First-principles data

## Ga3P2As in P3m1, +1.6% biaxial strain in the (0001) plane, other dimensions held
PBE+D3 results
hole mass (harmonic mean over directions): 0.160 m_e

## monoclinic SnSSe in C2/m, ε_[010] = +0.5%, uniaxial
r²SCAN+rVV10 results
remark: doubtful
hole mass (harmonic mean over directions): 0.737 m_e

## willemite-II Si3N4 in I-43d, +1.2% biaxial strain in the (111) plane
PBEsol results
remark: doubtful
hole mass (harmonic mean over directions): 1.259 m_e
energy relative to the unstrained cell: 5.014 meV/atom

## ZrBr2, two-dimensional (2D) nanosheet
LDA results
hole mass (harmonic mean over directions): 0.957 m_e

## CO2 in P6222, at 12 GPa
PBEsol results
remark: doubtful
hole mass (harmonic mean over directions): 1.515 m_e

## orthorhombic MgGeSb2 in Pna2_1, under biaxial strain of +1% in the (001) plane, other dimensions fixed
PBEsol results
hole mass (harmonic mean over directions): 0.084 m_e
energy relative to the unstrained cell: 1.876 meV/atom
mean in-plane stress, positive in tension: 0.980 GPa

## rhombohedral Al3ScO6 in R3
PBEsol results
remark: doubtful
hole mass (harmonic mean over directions): 1.020 m_e

## rock-salt AgBr, (111)-plane biaxial strain: +0.5%
GFN1-xTB (tight binding) results
remark: doubtful
hole mass (harmonic mean over directions): 0.699 m_e
experimental value: unstrained AgBr (Fm-3m): hole mass 0.79 m_e (single crystal, polaron mass; one of two values from band anisotropy, cyclotron resonance)

## orthorhombic Hf2PbBaO6 in Pmm2, ε_[001] = +1.6%, uniaxial
PBEsol results
remark: doubtful
hole mass (harmonic mean over directions): 1.523 m_e

## trigonal GaScCu2O4 in P-3m1
PBE results
remark: doubtful
hole mass (harmonic mean over directions): 1.240 m_e

## triclinic MnCuO2 in P-1, ε_[001] = +3%, uniaxial
PBE results
remark: doubtful
hole mass (harmonic mean over directions): 2.217 m_e

## TiSn3S4Se4 in Cm
r2SCAN results
hole mass (harmonic mean over directions): 0.791 m_e

## trigonal Cd2CaP2 in P-3m1, (0001)-plane biaxial strain: -2%
PBE+D3 results
hole mass (harmonic mean over directions): 0.191 m_e

## hexagonal TaNaSeS in P-6m2
LDA results
remark: doubtful
hole mass (harmonic mean over directions): 0.491 m_e

## tetragonal TaAlPb2O6 in P4/mmm, under biaxial strain of +1% in the (001) plane, other dimensions fixed
PBE results
hole mass (harmonic mean over directions): 0.501 m_e
energy relative to the unstrained cell: 2.951 meV/atom
mean in-plane stress, positive in tension: 4.067 GPa

## monoclinic ordered In0.25Ga0.75P in Cm, (100)-plane biaxial strain: +1.2%
LDA results
hole mass (harmonic mean over directions): 0.180 m_e